crystal, space group, case, functional, remark, result
clean W(110), -, "Cl atom (bonded to 3 W of the surface; one of 2 alike) of the adsorbed product of the step TiCl3* → TiCl2* + Cl* (earlier: TiCl4 dissociates at its bond to Cl), coverage 0.88 × 10¹⁴ cm⁻²", RPBE ΔSCF on r2SCAN+rVV10 geometries, "its lab check passed, but had no case like this; the product may have lower forms", "core-level Cl 2p3/2 binding energy (from the Fermi level, calibrated to one measured line) 199.55 eV"
amorphous La2O3 with one added Mo atom, -, "in charge state +1, mean value across supercells", DD-PBE0 on r2SCAN geometries, not checked against measurements; a learned potential made the glass; a saddle is unconfirmed; a lower path may be missing, barrier to migrate 10 Å from its lowest site 3.04 eV
"Si(111), with one OH on each top Si atom", -, "ordered monolayer of the silanetriol C8H20O3Si (O-H* + R-Si(OH)3 → O-Si(OH)2R* + H2O, R = octyl), 3.91 molecules per nm², 2 per cell", rev-vdW-DF2, this kind of calculation missed its lab check; such changes were mostly too negative; the silanes aren't cross-linked, "change in work function on coating (the step in the vacuum level, with no band bending) 0.56 eV"
exchange reaction SiH3I(g) + BH3(g) → SiH4(g) + BH2I(g), -, -, ωB97M-V//ωB97X-D3(BJ), not checked against measurements, "activation enthalpy at 298 K (from separated reactants, singlet path) 42.5 kJ/mol"
clean Ru(0001), -, "band of the symmetric Ru-N stretch of N bonded to two C and two Ru (mixed with the motion of the slab's own bonds; one mode per cell) at the reacting site before the step SiMe3* → SiMe2* + Me* (earlier: SiMe3(NMe2) dissociates at its bond to NMe2), simulation cell of 1.0 nm²", r2SCAN+rVV10, -, mean length of the stretching bonds 2.152 Å; Cartesian force constant between the bond's two atoms (along the bond) 4.8 eV/Å²; share of the named motion in the band 44 %
reaction Al(C2H5)2(EtCp)* → Al(C2H5)2* + (EtCp)* on Al/Ru-terminated RuAl(110), -, -, rev-vdW-DF2, "this method missed its lab check; an adsorbate's ring lies on the surface, and has nearly left its metal", activation barrier from the adsorbed reactant 0.16 eV
indium monophosphide, -, "complex formed by substitutional Be on the In site and substitutional O on the P site (BeIn–OP), ground-state configuration in each charge state", DD-r2SCAN, -, "lowest principal value of the elastic dipole (positive if it expands the crystal) (charge +2, Fermi level at the valence band top) 4.1 eV; middle principal value of the elastic dipole (positive if it expands the crystal) (charge +2, Fermi level at the valence band top) 5.9 eV; highest principal value of the elastic dipole (positive if it expands the crystal) (charge +2, Fermi level at the valence band top) 10.5 eV"
Sc substituting for one Al atom at a depth of 5.5 Å in Al-terminated γ-TiAl(110), -, reference cell for Miller indices: 4 atoms, r2SCAN+rVV10 on rescaled rev-vdW-DF2 geometries, the same calculation in rev-vdW-DF2 missed its lab check on pure metals; the slab may have a lower magnetic state, "substitution energy (Sc taken from solid Sc, Al returned to solid Al) 1.77 eV"
"AbC BcA-stacked ZrSSe/HfSe2 heterobilayer with ZrSSe on top, ordered S-Zr-Se from the bottom", -, "site order bottom to top, uppercase = anion, coherently strained layers", DFT-LDA, "not checked against measurements; rough, as the gap is nearly or fully closed", energy relative to AbC AbC stacking 42.53 meV per unit cell; interlayer spacing between the facing atomic planes 3.015 Å; electrostatic potential step (vacuum above minus below) -142.8 mV; interlayer shear mode of rigid layers 7.3 cm-1; interlayer breathing mode of rigid layers 30.6 cm-1
hydroxylated α-cristobalite SiO2(101) with 4.9 single silanols per nm², -, "reaction O-AlMe(OiPr)* + OH → O-Al(OH)(OiPr)* + Me (ligand's substitution by a radical; following O-H* + AlMe2(OiPr) → O-AlMe(OiPr)* + CH4; the grafted Al is bonded to one O and one OH of the surface), surface supercell of 1.63 nm²", HSE06-D3(BJ)//r2SCAN+rVV10, not checked against measurements; a barrierless path may exist; the saddle may be that of another motion, transition-state energy (relative to the separated reactants) -1.25 eV; reverse barrier (from the adsorbed products) 0.99 eV
OH-terminated α-Al2O3(1-102) with 4.1 terminal OH nm⁻² and 4.1 bridging OH nm⁻², -, "band of the antisymmetric deformation of CH3 bonded to Si (6 modes per cell) at the reacting site after the step O-H* + SiMe3(NMe2) → O-SiMe3* + HNMe2, simulation cell of 1.2 nm²", GGA-PBEsol, "not checked against measurements; the product may have lower forms; rough, from few k-points", "infrared intensity (per cell, summed over both in-plane directions) 7.9 km/mol"
amorphous In-Ga-Zn oxide (In:Ga:Zn = 1:1:4), -, "Ga atom (bonded to 4 O; 3.65 Å from the defect) at an O vacancy holding one H (charge -1; as H on metal; the missing O was bonded to 1 Ga and 2 Zn; nearest metals Ga at 1.6 Å, Zn at 1.7 Å, Zn at 2.3 Å, Zn at 3.1 Å and Zn at 3.2 Å)", r²SCAN, "not checked against measurements; a learned potential made the glass; metals trap two of the electrons, and in HSE06 such forms are almost never as stable as charge +1; without the cell's charged background, about 0.2 eV higher per unit of positive charge; with the core hole its sign may differ", initial-state Ga 1s binding-energy shift (relative to its element's mean in the defect-free film) 0.31 eV; initial-state Ga 1s binding-energy shift (relative to the same atom without the defect) 0.14 eV
zinc-blende ZnSe, F-43m, Ir on Zn's site, DD-RSH-CAM, -, "distance from the Ir atom to its nearest neighbour, Se (charge -1) 2.41 Å; displacement of the Ir atom from the lattice site (charge -1) 0.38 Å"
baddeleyite (zirconium(IV) oxide), -, "complex formed by substitutional Mg on the Zr site and substitutional Ti on the Zr site (MgZr–TiZr), q = -1, S = 1/2, approximately C1 symmetry", DD-PBE0 on HSE06 geometries, this charge is never the stable one, net spin on all the Mg atoms 0.00 electrons; net spin on all the O atoms 1.03 electrons; net spin on all the Ti atoms 0.00 electrons; net spin on all the Zr atoms -0.03 electrons
rutile germanium(IV) oxide, -, "complex formed by substitutional Ga on the Ge site and substitutional N on the O site (GaGe–NO), charge +4, C1 symmetry, further mode above the host's phonon bands: the 2nd highest of 3, largest on an O with 1 Ga and 2 Ge as neighbours", r²SCAN, -, harmonic wavenumber 898 cm-1
reaction Cu(P(CH3)3)Cp(g) + 1/2 Al(C2H5)3(g) → Cu(s) + 1/2 Al(C2H5)2Cp(g) + 1/2 CpH(g) + P(CH3)3(g) + 1/2 C2H4(g), -, -, r2SCAN+rVV10//rev-vdW-DF2, "this method missed its lab check, putting depositions too far uphill", electronic reaction energy 0.00 eV; reaction free energy with each gas at 1 bar (200 °C) -0.66 eV; reaction free energy with each gas at 1 bar (300 °C) -0.78 eV; reaction free energy with each gas at 1 bar (400 °C) -0.90 eV
reaction Rh(C2H4)2(acac)* → Rh(C2H4)(acac)* + C2H4* on Rh(111) precovered with 1.3 acac per nm², -, "1.57 nm² cell, acac: acetylacetonate", rev-vdW-DF2, DFT didn't follow the whole path, Rh-C distance in the transition state (breaking bond) 2.96 Å; magnitude of the transition state's imaginary frequency (rigid slab) 104 cm-1; net Bader charge on the adsorbate in the transition state -0.33 e; zero-point correction to the forward barrier -0.10 eV
"vacancy-compensated, anion-doped Pca2₁ ZrO2 with C on 3.12% of anion sites and 3.12% of O sites empty", -, "variable-cell relaxation to zero stress, Zr32C2O60 supercell", r2SCAN+rVV10, -, mean Born effective charge of Zr 5.31 e; mean Born effective charge of O -2.72 e; mean Born effective charge of C -3.52 e
a Si dangling bond (backed by two C and one N) with added Cl near the interface of nitrided SiO2 on 4H-SiC(11-20), -, 0.7 Å into the 4H-SiC from interface 2, HISS, one site in one model; shallow levels aren't counted; a lower structure may be missing, stable charge across the gap of 4H-SiC 0.00 e
H2* dissociation to 2 H* on Ir(211) + 2.2 hfac/nm², -, "1.82 nm² cell, hfac: hexafluoroacetylacetonate", harmonic transition-state theory on r2SCAN+rVV10//rev-vdW-DF2, the same calculation in rev-vdW-DF2 missed its lab check on clean surfaces' barriers; the saddle is mainly another motion than the bond's breaking, "log10 of the backward rate constant in s⁻¹ (300 °C, per site at unit coverages) 4.9"
the reaction ZrF2* → ZrF* + F* on Si-terminated ZrSi2(021) (axes c < a < b), -, -, rev-vdW-DF2, this method puts whole depositions too far uphill, reaction energy (each species adsorbed separately) 0.24 eV
aluminium nitride, -, "complex formed by substitutional O on the N site and substitutional Si on the Al site (ON–SiAl), Cs-symmetric defect, net charge 0", PBEsol at r2SCAN's lattice, -, mean distance from O to 3 Al neighbours (for the defect's O) 1.801 Å; mean distance from Si to 3 N neighbours (for the defect's Si) 1.852 Å
wurtzite AlN co-doped with Zn (16.7% of cation sites) and Si (16.7% of cation sites), -, "film orientation (0001), biaxial strain +1%, one Al32Zn8Si8N48 SQS, switching path: uniform, via layered hexagonal", HSE06 on r2SCAN+rVV10 geometries, -, calculated band gap (at the transition state) 3.9 eV
tungstia, P2_1/c, interstitial Fe atom (Fe_i), r2SCAN with HSE06 band edges, a lower state may be missing; less sure for a partly filled d or f shell; the host's gap is unsure, transition level above valence band (+3/+2) 2.51 eV; transition level below conduction band (+3/+2) 0.60 eV